BEEF-vdW predicts that the lutetium scandium sulfide LuSc2S4 [No. 12] (remark: doubtful: it includes the strain energy of another functional's geometry) has a Sc3S4–Lu3S4 mixing energy (C2/m endmembers as reference) of -1.928 meV/atom.